Computed values

At the r2SCAN+rVV10 level, an unsupported orthorhombic TiO2(100) film (α-PbO2 type, Pbcn, 2 cation layers) (hkl relative to a 4.5 Å × 5.5 Å × 4.9 Å cell, unpassivated) (remark: this method missed its lab check; the film left that phase as it relaxed, and what it became depends on the search) shows an interlayer relaxation between cation layers 1 and 2 relative to the bulk (numbered from the surface, averaged over both faces) of -4.1 %. At the r2SCAN+rVV10 level, a free-standing (112) film of 8 cation layers cut from tetragonal (P42/nmc) Hf0.5Zr0.5O2 (indexed on a 3.6 × 3.6 × 5.2 Å cell, Hf and Zr in alternate planes, with 3 × (O replaced by 2 F) on each face per 37 Å² cell) (remark: not checked against measurements; the film left that phase as it relaxed, and what it became depends on the search) shows an interlayer relaxation between cation layers 1 and 2 relative to the bulk (numbered from the surface, averaged over both faces) of -5.0 %, an interlayer relaxation between cation layers 2 and 3 relative to the bulk (numbered from the surface, averaged over both faces) of 10.2 %, an interlayer relaxation between cation layers 3 and 4 relative to the bulk (numbered from the surface, averaged over both faces) of -2.6 % and an interlayer relaxation between cation layers 4 and 5 relative to the bulk (numbered from the surface, averaged over both faces) of 5.9 %. According to r2SCAN+rVV10, a free-standing (111) film of 5 cation layers cut from polar orthorhombic (Pca21) ZrO2 (polar axis c, with 1 × (O replaced by N on the positive face and H⁺ added on the negative face) per 46 Å² cell) (remark: not checked against measurements) has a Δd_1,2/d_bulk (cation layers counted from the positive-polarization face) of -1.1 %, a Δd_2,3/d_bulk (cation layers counted from the positive-polarization face) of 0.1 %, a Δd_3,4/d_bulk (cation layers counted from the positive-polarization face) of 0.2 % and a Δd_4,5/d_bulk (cation layers counted from the positive-polarization face) of -0.4 %. At the r2SCAN+rVV10 level, a free-standing (100) slab of antipolar orthorhombic (Pbca) HfO2 with 6 cation layers (orientation given for a 10.0 × 5.2 × 5.0 Å bulk cell, each surface carrying 1 adsorbed H2O per 26 Å²) (remark: not checked against measurements) shows an interlayer relaxation between cation layers 1 and 2 relative to the bulk (numbered from the surface, averaged over both faces) of -0.4 %, an interlayer relaxation between cation layers 2 and 3 relative to the bulk (numbered from the surface, averaged over both faces) of 0.1 % and an interlayer relaxation between cation layers 3 and 4 relative to the bulk (numbered from the surface, averaged over both faces) of -0.1 %.